Calculations on Ba1 O3 Sr2 [P3̄m1] (uniaxial strain ∥ [0001]: -3%) with DFT-PBEsol yield a ΔE vs. the undeformed cell of 6.175 meV/atom and an axial stress under uniaxial loading (tensile positive) of -3.417 GPa.
With DFT (LDA), we obtain for a sheet of In5GaSe6 (+1.2% biaxial strain in its plane) a ΔE vs. the undeformed cell of 2.367 meV/atom and a mean in-plane 2D stress (positive = tensile) of 0.913 N/m.
Calculations on iron(III) oxide [R3̄c] ((0001) plane strained biaxially by -3%, remaining dimensions unchanged) with rigid-ion Morse (force field) yield a ΔE vs. the undeformed cell of 31.09 meV/atom and an average in-plane stress (tensile positive) of -18.61 GPa.
With PBE+D3(BJ), we obtain for ordered In₀.₅Ga₀.₅Se₀.₅Te₀.₅ [P6̄m2] ((0001) in-plane biaxial strain of -0.5%) a ΔE vs. the undeformed cell of 0.436 meV/atom and an average in-plane stress (tensile positive) of -0.345 GPa.
Calculations on nickel diarsenide [C2/c] (uniaxial strain ∥ [001]: +3%) with PET-OMAD-S (machine-learned potential) yield a ΔE vs. the undeformed cell of 10.67 meV/atom and an axial stress under uniaxial loading (tensile positive) of 6.641 GPa.
Calculations on beta-silicon nitride (uniaxial [0001] strain of +2%, laterally clamped) with DFT-PBEsol yield a ΔE vs. the undeformed cell of 6.664 meV/atom and an axial stress under uniaxial loading (tensile positive) of 10.13 GPa.
Calculations on C2 Cr1 N2 W3 [Fmm2] ((001) in-plane biaxial strain of -2.4%) with DFT-PBEsol (remark: doubtful) yield a ΔE vs. the undeformed cell of 33.63 meV/atom.
With DFT-PBEsol, we obtain for CsCuO2 [Cmcm] (-0.75% biaxial strain in the (001) plane) a ΔE vs. the undeformed cell of 0.658 meV/atom and an average in-plane stress (tensile positive) of -0.510 GPa.
Calculations on Nb2 O10 Ta1 V1 [Pm] (uniaxial strain ∥ [100]: -0.75%) with PBE+D3(BJ) yield a ΔE vs. the undeformed cell of 0.360 meV/atom and an axial stress under uniaxial loading (tensile positive) of -1.256 GPa.
Calculations on Pb1 Se1 Sn1 Te1 [P4/mmm] (uniaxial strain ∥ [110]: +2%) with DFT-PBEsol yield a ΔE vs. the undeformed cell of 4.437 meV/atom and an axial stress under uniaxial loading (tensile positive) of 2.343 GPa.
Calculations on Ba2 Ca1 S6 W1 [I4/m] ((100) in-plane biaxial strain of +1%) with DFT-PBEsol yield a ΔE vs. the undeformed cell of 1.281 meV/atom and an average in-plane stress (tensile positive) of 0.918 GPa.
With DFT-PBEsol, we obtain for Ni3 Pt3 Sn2 [P4̄m2] (uniaxial strain ∥ [110]: -1.6%) a ΔE vs. the undeformed cell of 2.958 meV/atom and an axial stress under uniaxial loading (tensile positive) of -4.059 GPa.
With DFT-r2SCAN, we obtain for SnF2 [P41212] (+2% biaxial strain in the (110) plane, other dimensions held) (remark: doubtful: it includes the strain energy of another functional's geometry) a ΔE vs. the undeformed cell of 4.777 meV/atom.
Calculations on a 2D sheet of ordered WS₁.₅Se₀.₅ (uniaxial strain of +1.5% parallel to the shortest primitive vector) with GFN1-xTB (tight binding) yield a ΔE vs. the undeformed cell of 2.247 meV/atom and a 2D uniaxial stress σ (positive in tension) of 1.562 N/m.
Calculations on ordered W₀.₅Mo₀.₅N [C2/m] (uniaxial strain ∥ [010]: +0.5%) with DFT-PBE yield a ΔE vs. the undeformed cell of 0.308 meV/atom and an axial stress under uniaxial loading (tensile positive) of 2.519 GPa.
With vdW-DF-cx, we obtain for Bi1 S3 Sb1 [R3m] (uniaxial strain ∥ [11̄00]: -1.5%) a ΔE vs. the undeformed cell of 1.334 meV/atom and an axial stress under uniaxial loading (tensile positive) of -1.081 GPa.